monoclinic HfO2 (space group P21/c), Ag_i center, charge state +1 | DFT (r2SCAN) (remark: such values missed their lab check, which had only other elements; the frozen core may make Hf's shifts 10 to 20% too large) | initial-state Hf 4f binding-energy shift from the perfect crystal (one atom 2.6 Å from the defect's centre, the lower in value of 2 sorts there) 0.29 eV | initial-state Hf 4f binding-energy shift from the perfect crystal (one atom 2.6 Å from the defect's centre, the higher in value of 2 sorts there) 0.39 eV | initial-state Hf 4f binding-energy shift from the perfect crystal (one atom 2.8 Å from the defect's centre) 0.29 eV | initial-state Hf 4f binding-energy shift from the perfect crystal (one atom 2.9 Å from the defect's centre) 0.34 eV | initial-state Hf 4f binding-energy shift from the perfect crystal (one atom 3.1 Å from the defect's centre) 0.23 eV | initial-state Hf 4f binding-energy shift from the perfect crystal (one atom 3.2 Å from the defect's centre) 0.37 eV
HfZrO4 (space group Pc), W on Hf's site, polar orthorhombic phase, Hf and Zr in alternate (001) planes, charge +2 | DFT (r2SCAN) (remark: such values missed their lab check, which had only other elements; the frozen core may make Hf's shifts 10 to 20% too large) | initial-state Hf 4f binding-energy shift from the perfect crystal (one atom 3.5 Å from the defect's centre) 0.29 eV | initial-state Hf 4f binding-energy shift from the perfect crystal (one atom 3.8 Å from the defect's centre) 0.35 eV